First-principles data

crystal & symmetry & system & theory & result \\
\hline
FePtNi & Cm & neutral Pt-on-Fe antisite (next to 3 Fe, 6 Ni and 3 Pt), 36-atom cell & DFT (PBE) & mean density of states in a window of roughly ±0.4 eV centred on E$_{F}$ 0.983 states/eV per atom; near-E$_{F}$ spin polarization -48.32 %; total spin magnetic moment of the cell 44.7 μ_B; maximum atom-resolved spin moment 2.984 μ_B \\
FeB-type titanium monosilicide(010) surface & - & 5.5 Å film & DFT (PBE) & mean density of states in a window of roughly ±0.2 eV centred on E$_{F}$ 0.607 states/eV per atom \\
rock-salt ScN & Fm-3m & - & optB88-vdW & mean density of states in a window of roughly ±0.4 eV centred on E$_{F}$ 0.033 states/eV per atom \\
CoNiCu$_{2}$(110) surface & #47 & 6.1 Å film & DFT (PBEsol) & mean density of states in a window of roughly ±0.2 eV centred on E$_{F}$ 1.112 states/eV per atom; near-E$_{F}$ spin polarization -69.35 %; maximum atom-resolved spin moment 1.710 μ_B \\
K$_{4}$HgP$_{2}$(11$\bar{2}$0) surface & #166 & 8.4 Å film & DFT (PBEsol) & IP 2.81 eV \\
SnSiGe$_{2}$ & #156 & Sb at the Sn position (Sb$_{Sn}$), 1 in 9 & DFT-LDA & lattice parameter along the a axis 4.086 angstrom; c 6.745 angstrom; ⟨d⟩ from the doped site to its 4 NNs 2.601 angstrom; relative variation of the volume per atom 0.271 % \\
Sc2VN3 & P-3m1 & (10-10) surface, 10.5 Å film & PET-OMat-S (machine-learned potential) & E$_{surf}$ 2.11 J/m^2 \\
In$_{4}$AlP$_{5}$(11$\bar{2}$0) surface & #160 & 4.1 Å film & DFT (PBE) & ⟨d$_{NN}$⟩ 2.454 angstrom; film thickness (nucleus to nucleus) 2.648 angstrom; smallest interatomic separation 2.308 angstrom \\